First-principles data

trigonal PbGeCSi (space group P3m1) was studied in LDA, where its lowest optical phonon at the zone centre (negative if imaginary) equals 25.37 cm⁻¹.